Simulation summary

| crystal | symmetry | case | theory | remark | result |
|---|---|---|---|---|---|
| zinc-blende GaP | - | manganese interstitial (Mn(i)), at the chemical-potential limit giving the lowest formation energy, Δμ(Mn) = -0.48 eV (elemental reference) | r²SCAN with HSE06 band edges | a lower state may be missing; not checked against measurements | formation energy E_f of the defect with charge +2 for a Fermi level at the top of the valence band 0.33 eV; formation energy E_f of the defect with charge +1 for a Fermi level at the top of the valence band 1.41 eV; formation energy E_f of the defect with charge 0 for a Fermi level at the top of the valence band 3.05 eV; formation energy E_f of the defect with charge -1 for a Fermi level at the top of the valence band 5.32 eV; formation energy with the Fermi level at midgap 2.54 eV |
| ordered AlSb0.5As0.5 | P-4m2, no. 115 | palladium interstitial (Pd(i)), ordered alloy, at the chemical-potential limit that minimizes the defect formation energy, μ_Pd = -1.36 eV referenced to the element | r²SCAN+rVV10 with HSE06 band edges | a lower state may be missing; not checked against measurements | formation energy E_f of the defect with charge +2 for a Fermi level at the top of the valence band 1.53 eV; formation energy E_f of the defect with charge +1 for a Fermi level at the top of the valence band 1.50 eV; formation energy E_f of the defect with charge 0 for a Fermi level at the top of the valence band 1.88 eV; formation energy with the Fermi level at midgap 1.88 eV |